DFT results

With HSE06, we obtain for Sc2TeS2 [Immm] (temperature: 300) a lattice thermal conductivity along the most conductive direction at 300 K from the Boltzmann transport equation with HSE06 of 7.12 W/m-K, an isotropic average of κl at 300 K in the absence of isotopic disorder (HSE06 Boltzmann transport calculation) of 6.27 W/m-K, a τ_4ph⁻¹/τ_tot⁻¹ for heat-carrying phonons at T = 300 K (HSE06, Boltzmann equation) of 21.3 %, a cutoff MFP giving half of the total lattice thermal conductivity at 300 K by the BTE with the HSE06 hybrid functional of 24.9 nm, a HSE06 lattice thermal conductivity in the a direction at 300 K from the phonon BTE of 6.70 W/m-K and a lattice thermal conductivity κb at 300 K from HSE06 BTE calculations of 7.12 W/m-K.
With HSE06, we obtain for ZnBeSi2N4 [I-4] a lattice thermal conductivity along the most conductive direction at 300 K from the Boltzmann transport equation with HSE06 of 62.18 W/m-K.
With HSE06, we obtain for Ag2CdSiS4 [I-4] (temperature: 300) a lattice thermal conductivity along the most conductive direction at 300 K from the Boltzmann transport equation with HSE06 of 0.80 W/m-K, an isotropic average of κl at 300 K in the absence of isotopic disorder (HSE06 Boltzmann transport calculation) of 0.77 W/m-K, a τ_4ph⁻¹/τ_tot⁻¹ for heat-carrying phonons at T = 300 K (HSE06, Boltzmann equation) of 29.0 %, a cutoff MFP giving half of the total lattice thermal conductivity at 300 K by the BTE with the HSE06 hybrid functional of 21.8 nm, a HSE06 lattice thermal conductivity in the a direction at 300 K from the phonon BTE of 0.80 W/m-K and a lattice thermal conductivity κb at 300 K from HSE06 BTE calculations of 0.80 W/m-K.
With HSE06, we obtain for Ca6SnO8 [Fm-3m] a lattice thermal conductivity along the most conductive direction at 300 K from the Boltzmann transport equation with HSE06 of 8.09 W/m-K.
Calculations on Zn4Se3S [R3m] with HSE06 yield a lattice thermal conductivity along the most conductive direction at 300 K from the Boltzmann transport equation with HSE06 of 15.49 W/m-K.
With HSE06, we obtain for kesterite Ag2ZnSnTe4 a lattice thermal conductivity along the most conductive direction at 300 K from the Boltzmann transport equation with HSE06 of 1.88 W/m-K and a κL enhancement of the isotopically pure crystal over natural abundance at 300 K in HSE06 of 0.4 %.
With HSE06, we obtain for SnGeSi2 [I-42d] a lattice thermal conductivity along the most conductive direction at 300 K from the Boltzmann transport equation with HSE06 of 59.10 W/m-K and a κL enhancement of the isotopically pure crystal over natural abundance at 300 K in HSE06 of 28.1 %.
With HSE06, we obtain for Cu2GaBSe4 [I-4] (temperature: 300) a lattice thermal conductivity along the most conductive direction at 300 K from the Boltzmann transport equation with HSE06 of 5.13 W/m-K, an isotropic average of κl at 300 K in the absence of isotopic disorder (HSE06 Boltzmann transport calculation) of 4.83 W/m-K, a τ_4ph⁻¹/τ_tot⁻¹ for heat-carrying phonons at T = 300 K (HSE06, Boltzmann equation) of 9.6 %, a cutoff MFP giving half of the total lattice thermal conductivity at 300 K by the BTE with the HSE06 hybrid functional of 111.7 nm, a HSE06 lattice thermal conductivity in the a direction at 300 K from the phonon BTE of 4.55 W/m-K and a lattice thermal conductivity κb at 300 K from HSE06 BTE calculations of 4.55 W/m-K.
Calculations on SrCu2O2 [I41/amd] with HSE06 yield a lattice thermal conductivity along the most conductive direction at 300 K from the Boltzmann transport equation with HSE06 of 2.43 W/m-K.
With HSE06, we obtain for calcite-type ScBO3 [R-3c] a lattice thermal conductivity along the most conductive direction at 300 K from the Boltzmann transport equation with HSE06 of 18.79 W/m-K.
With HSE06, we obtain for LaBiO3 [R3c] (temperature: 300) a lattice thermal conductivity along the most conductive direction at 300 K from the Boltzmann transport equation with HSE06 of 3.02 W/m-K, an isotropic average of κl at 300 K in the absence of isotopic disorder (HSE06 Boltzmann transport calculation) of 2.79 W/m-K, a τ_4ph⁻¹/τ_tot⁻¹ for heat-carrying phonons at T = 300 K (HSE06, Boltzmann equation) of 7.7 %, a cutoff MFP giving half of the total lattice thermal conductivity at 300 K by the BTE with the HSE06 hybrid functional of 22.9 nm, a HSE06 lattice thermal conductivity in the a direction at 300 K from the phonon BTE of 3.02 W/m-K and a lattice thermal conductivity κb at 300 K from HSE06 BTE calculations of 3.02 W/m-K.
With HSE06, we obtain for LiMgBN2 [I-4m2] a lattice thermal conductivity along the most conductive direction at 300 K from the Boltzmann transport equation with HSE06 of 34.94 W/m-K.
With HSE06, we obtain for MgHg2Se3 [Imm2] (temperature: 300) a lattice thermal conductivity along the most conductive direction at 300 K from the Boltzmann transport equation with HSE06 of 1.58 W/m-K, an isotropic average of κl at 300 K in the absence of isotopic disorder (HSE06 Boltzmann transport calculation) of 1.26 W/m-K, a τ_4ph⁻¹/τ_tot⁻¹ for heat-carrying phonons at T = 300 K (HSE06, Boltzmann equation) of 31.6 %, a cutoff MFP giving half of the total lattice thermal conductivity at 300 K by the BTE with the HSE06 hybrid functional of 61.9 nm, a HSE06 lattice thermal conductivity in the a direction at 300 K from the phonon BTE of 1.58 W/m-K and a lattice thermal conductivity κb at 300 K from HSE06 BTE calculations of 0.88 W/m-K.
Calculations on ZnGa2GeN4 [I-42m] with HSE06 yield a lattice thermal conductivity along the most conductive direction at 300 K from the Boltzmann transport equation with HSE06 of 89.94 W/m-K.
Calculations on rutile GeO2 [P42/mnm] with HSE06 yield a lattice thermal conductivity along the most conductive direction at 300 K from the Boltzmann transport equation with HSE06 of 62.70 W/m-K.
With HSE06, we obtain for Lu2S3 [R-3c] a lattice thermal conductivity along the most conductive direction at 300 K from the Boltzmann transport equation with HSE06 of 7.31 W/m-K.
With HSE06, we obtain for BeAl2SiN4 [Pc] (temperature: 300, grain: 20) a lattice thermal conductivity along the most conductive direction at 300 K from the Boltzmann transport equation with HSE06 of 125.24 W/m-K, an isotropic average of κl at 300 K in the absence of isotopic disorder (HSE06 Boltzmann transport calculation) of 117.63 W/m-K, a τ_4ph⁻¹/τ_tot⁻¹ for heat-carrying phonons at T = 300 K (HSE06, Boltzmann equation) of 1.5 %, a cutoff MFP giving half of the total lattice thermal conductivity at 300 K by the BTE with the HSE06 hybrid functional of 240.6 nm, a HSE06 lattice thermal conductivity in the a direction at 300 K from the phonon BTE of 124.65 W/m-K and a lattice thermal conductivity κb at 300 K from HSE06 BTE calculations of 104.01 W/m-K.
With HSE06, we obtain for Bi4Ta2O11 [P-1] a lattice thermal conductivity along the most conductive direction at 300 K from the Boltzmann transport equation with HSE06 of 1.89 W/m-K and a κL enhancement of the isotopically pure crystal over natural abundance at 300 K in HSE06 of 0.01 %.
With HSE06, we obtain for YMoN3 [C2/c] a lattice thermal conductivity along the most conductive direction at 300 K from the Boltzmann transport equation with HSE06 of 9.78 W/m-K.
With HSE06, we obtain for rutile iron difluoride [P42/mnm] (temperature: 300) (remark: without scattering by spins) a lattice thermal conductivity along the most conductive direction at 300 K from the Boltzmann transport equation with HSE06 of 10.61 W/m-K, an isotropic average of κl at 300 K in the absence of isotopic disorder (HSE06 Boltzmann transport calculation) of 8.78 W/m-K, a HSE06 lattice thermal conductivity in the a direction at 300 K from the phonon BTE of 7.84 W/m-K, a lattice thermal conductivity κb at 300 K from HSE06 BTE calculations of 7.84 W/m-K and a BTE-predicted c-direction phonon thermal conductivity κph at 300 K in HSE06 of 10.61 W/m-K.
Calculations on Hg2CdS3 [Cc] (temperature: 300) with HSE06 yield a lattice thermal conductivity along the most conductive direction at 300 K from the Boltzmann transport equation with HSE06 of 1.26 W/m-K, an isotropic average of κl at 300 K in the absence of isotopic disorder (HSE06 Boltzmann transport calculation) of 1.19 W/m-K, a τ_4ph⁻¹/τ_tot⁻¹ for heat-carrying phonons at T = 300 K (HSE06, Boltzmann equation) of 29.3 %, a cutoff MFP giving half of the total lattice thermal conductivity at 300 K by the BTE with the HSE06 hybrid functional of 46.5 nm, a HSE06 lattice thermal conductivity in the a direction at 300 K from the phonon BTE of 1.22 W/m-K and a lattice thermal conductivity κb at 300 K from HSE06 BTE calculations of 1.08 W/m-K.
With HSE06, we obtain for stannite-type Cu2ZnSiTe4 (temperature: 300) a lattice thermal conductivity along the most conductive direction at 300 K from the Boltzmann transport equation with HSE06 of 7.79 W/m-K, an isotropic average of κl at 300 K in the absence of isotopic disorder (HSE06 Boltzmann transport calculation) of 7.40 W/m-K, a τ_4ph⁻¹/τ_tot⁻¹ for heat-carrying phonons at T = 300 K (HSE06, Boltzmann equation) of 14.7 %, a cutoff MFP giving half of the total lattice thermal conductivity at 300 K by the BTE with the HSE06 hybrid functional of 131.3 nm, a HSE06 lattice thermal conductivity in the a direction at 300 K from the phonon BTE of 7.79 W/m-K and a lattice thermal conductivity κb at 300 K from HSE06 BTE calculations of 7.79 W/m-K.
Calculations on ScAlN2 [Pmc21] with HSE06 yield a lattice thermal conductivity along the most conductive direction at 300 K from the Boltzmann transport equation with HSE06 of 61.50 W/m-K.
Calculations on sulvanite-type copper tantalum sulfide (temperature: 300) with HSE06 yield a lattice thermal conductivity along the most conductive direction at 300 K from the Boltzmann transport equation with HSE06 of 4.75 W/m-K, an isotropic average of κl at 300 K in the absence of isotopic disorder (HSE06 Boltzmann transport calculation) of 4.78 W/m-K, a τ_4ph⁻¹/τ_tot⁻¹ for heat-carrying phonons at T = 300 K (HSE06, Boltzmann equation) of 14.2 %, a cutoff MFP giving half of the total lattice thermal conductivity at 300 K by the BTE with the HSE06 hybrid functional of 129.4 nm, a HSE06 lattice thermal conductivity in the a direction at 300 K from the phonon BTE of 4.75 W/m-K and a lattice thermal conductivity κb at 300 K from HSE06 BTE calculations of 4.75 W/m-K.